At the r2SCAN+U level, perovskite DyNiO3 in Pnma, #62 shows a mean Bader charge (Dy) of 2.21 e, a mean Bader charge (Ni) of 1.43 e and a mean Bader charge (O) of -1.21 e.
At the DFT (r2SCAN) level, Mg2Sb in C2/m shows a mean Bader charge (Mg) of 1.40 e and a mean Bader charge (Sb) of -2.81 e.
According to r2SCAN+rVV10, Sr5Ge2Bi2 in Cmce, #64 has a mean Bader charge (Sr) of 1.35 e, a mean Bader charge (Ge) of -1.45 e and a mean Bader charge (Bi) of -1.93 e.
At the r2SCAN+rVV10 level, Rb2AgU2S6 in C2/m, #12 shows a mean Bader charge (Rb) of 0.83 e, a mean Bader charge (Ag) of 0.50 e, a mean Bader charge (U) of 2.16 e and a mean Bader charge (S) of -1.08 e.
At the r2SCAN+U level, Tl2Mn3O8 in C2/m, #12 shows a mean Bader charge (Tl) of 1.62 e, a mean Bader charge (Mn) of 1.90 e and a mean Bader charge (O) of -1.12 e.
According to r2SCAN+rVV10, Sr4Fe3IrSi4 in Pm, #6 has a mean Bader charge (Sr) of 1.20 e, a mean Bader charge (Fe) of 0.06 e, a mean Bader charge (Ir) of -1.97 e and a mean Bader charge (Si) of -0.75 e.
At the r2SCAN+rVV10 level, YbOBr in P4/nmm shows a mean Bader charge (Yb) of 2.10 e, a mean Bader charge (O) of -1.34 e and a mean Bader charge (Br) of -0.75 e.
According to r2SCAN+U, Na2CrTi3(PO4)6 in P1, #1 has a mean Bader charge (Na) of 0.91 e, a mean Bader charge (Cr) of 2.23 e, a mean Bader charge (Ti) of 2.52 e, a mean Bader charge (P) of 3.91 e and a mean Bader charge (O) of -1.46 e.